First-principles data

1. gaseous CoCl2(C2H4), name: dichloro(ethylene)cobalt: ωB97M-V//ωB97X-D3(BJ) Co 3d character of the vertically ionized orbital 81 %, Cl 3p character of the vertically ionized orbital 15 %, r.m.s. radius of the orbital that loses an electron on vertical ionisation 1.2 angstrom
2. gaseous CoCl(CO), name: carbonylchlorocobalt: ωB97M-V//ωB97X-D3(BJ) Co 3d character of the vertically ionized orbital 62 %, Cl 3p character of the vertically ionized orbital 25 %, C 2p character of the vertically ionized orbital 6 %, O 2p character of the vertically ionized orbital 5 %, r.m.s. radius of the orbital that loses an electron on vertical ionisation 1.6 angstrom
3. gaseous CoCp(CO)2, name: dicarbonyl(cyclopentadienyl)cobalt: ωB97M-V//ωB97X-D3(BJ) Co 3d character of the vertically ionized orbital 59 %, C 2p character of the vertically ionized orbital 28 %, O 2p character of the vertically ionized orbital 10 %, r.m.s. radius of the orbital that loses an electron on vertical ionisation 1.5 angstrom
4. gaseous Co(CO)(NO)(OH2), name: aqua(carbonyl)(nitrosyl)cobalt: ωB97M-V//ωB97X-D3(BJ) (remark: spin-contaminated) Co 3d character of the vertically ionized orbital 91 %, Co 4s character of the vertically ionized orbital 7 %, r.m.s. radius of the orbital that loses an electron on vertical ionisation 0.9 angstrom
5. gaseous CoMe(CO)4, name: tetracarbonyl(methyl)cobalt: ωB97M-V//ωB97X-D3(BJ) Co 3d character of the vertically ionized orbital 67 %, C 2p character of the vertically ionized orbital 14 %, O 2p character of the vertically ionized orbital 10 %, C 2s character of the vertically ionized orbital 5 %, r.m.s. radius of the orbital that loses an electron on vertical ionisation 1.4 angstrom
6. gaseous CoCl(NH2), name: amidochlorocobalt: ωB97M-V//ωB97X-D3(BJ) Co 3d character of the vertically ionized orbital 76 %, Co 4s character of the vertically ionized orbital 11 %, Cl 3p character of the vertically ionized orbital 10 %, r.m.s. radius of the orbital that loses an electron on vertical ionisation 1.1 angstrom
7. gaseous CoCp(NH3), name: ammine(cyclopentadienyl)cobalt: ωB97M-V//ωB97X-D3(BJ) Co 3d character of the vertically ionized orbital 92 %, C 2p character of the vertically ionized orbital 6 %, r.m.s. radius of the orbital that loses an electron on vertical ionisation 1.0 angstrom
8. gaseous CoH(CO), name: carbonylhydridocobalt: ωB97M-V//ωB97X-D3(BJ) Co 3d character of the vertically ionized orbital 95 %, r.m.s. radius of the orbital that loses an electron on vertical ionisation 0.9 angstrom
9. gaseous CoH, name: cobalt monohydride: ωB97M-V//ωB97X-D3(BJ) Co 3d character of the vertically ionized orbital 53 %, Co 4s character of the vertically ionized orbital 45 %, r.m.s. radius of the orbital that loses an electron on vertical ionisation 1.3 angstrom
10. gaseous CoCp(C2H4)2, name: (cyclopentadienyl)bis(ethylene)cobalt: ωB97M-V//ωB97X-D3(BJ) Co 3d character of the vertically ionized orbital 93 %, C 2p character of the vertically ionized orbital 4 %, r.m.s. radius of the orbital that loses an electron on vertical ionisation 0.9 angstrom